trigonal Pd₇Cu₂ (space group #162) by AM05 => density of states within about 0.4 eV of the Fermi energy 1.377 states/eV per atom
rhombohedral Zr₃Ti₃NbN₇ (space group #160) by BEEF-vdW => density of states within about 0.4 eV of the Fermi energy 0.415 states/eV per atom
cubic Ba₂TaRuO₆ (space group #225), Nb-for-Ta substitution (NbTa), 1/4 substitution by r2SCAN meta-GGA => density of states within about 0.4 eV of the Fermi energy 0.292 states/eV per atom, spin polarization near E_F -84.12 %, M_tot per cell 4 μ_B, highest spin magnetic moment among all atomic sites 0.705 μ_B
Zr2MoFe3 (space group R-3m), Nb substituting for Zr, 1 in 12 by HSE06 hybrid DFT => density of states within about 0.4 eV of the Fermi energy 0.507 states/eV per atom, spin polarization near E_F -2.45 %, M_tot per cell 1.946 μ_B, highest spin magnetic moment among all atomic sites 3.014 μ_B
rhombohedral CrSnO₂ (space group #166) by HSE06 hybrid DFT => density of states within about 0.4 eV of the Fermi energy 0.103 states/eV per atom, spin polarization near E_F -2.34 %, highest spin magnetic moment among all atomic sites 2.667 μ_B
hexagonal SrPtGa (space group #187), neutral interstitial C (Cᵢ), periodic cell with 24 atoms by DFT-LDA => density of states within about 0.4 eV of the Fermi energy 0.615 states/eV per atom
tetragonal V₃W₅ (space group #123), neutral vanadium monovacancy (v_V) (site 1 of 2), periodic cell with 32 atoms by r2SCAN+D3(BJ) => density of states within about 0.4 eV of the Fermi energy 0.676 states/eV per atom
tetragonal TaCo₄Al₃ (space group #139), Zn-for-Al substitution (ZnAl) (site 2 of 2), 1/12 substitution by r2SCAN+rVV10 => density of states within about 0.4 eV of the Fermi energy 0.402 states/eV per atom, highest spin magnetic moment among all atomic sites 0.765 μ_B
orthorhombic KNaPtAs₂ (space group #63) by DFT (PBEsol) => density of states within about 0.4 eV of the Fermi energy 0.190 states/eV per atom
cubic PuRu₃C (space group #221), Hf-for-Pu substitution (HfPu), Hf doping level: 14.3% by r2SCAN meta-GGA => density of states within about 0.4 eV of the Fermi energy 0.585 states/eV per atom, spin polarization near E_F 35.62 %, M_tot per cell 24.16 μ_B, highest spin magnetic moment among all atomic sites 4.377 μ_B
orthorhombic MgPtPdAu (space group #47), neutral Pd antisite on the Pt site (PdPt), periodic cell with 32 atoms by MGGAC => density of states within about 0.4 eV of the Fermi energy 0.474 states/eV per atom
orthorhombic TiAl₅ (space group #65) by TM => density of states within about 0.4 eV of the Fermi energy 0.595 states/eV per atom
cubic Ti₄As₃ (space group #220), Sc-for-Ti substitution (ScTi), 1/16 substitution by HSE06 hybrid DFT => density of states within about 0.4 eV of the Fermi energy 0.540 states/eV per atom
hexagonal SrRh₆GeAs₃ (space group #187), neutral Rh monovacancy (VRh) (11-fold site), periodic cell with 33 atoms by BEEF-vdW => density of states within about 0.4 eV of the Fermi energy 0.475 states/eV per atom
tetragonal Ca₂La₄As₃N₂ (space group #139) by SG4 => density of states within about 0.4 eV of the Fermi energy 0.236 states/eV per atom
Nb₃Br₈, W-for-Nb substitution (WNb) in a sheet, 1/9 substitution by HSE06 hybrid DFT (remark: doubtful: the average over energy may be far from the value at the Fermi level itself, and can even change the other way) => density of states within about 0.4 eV of the Fermi energy 0.177 states/eV per atom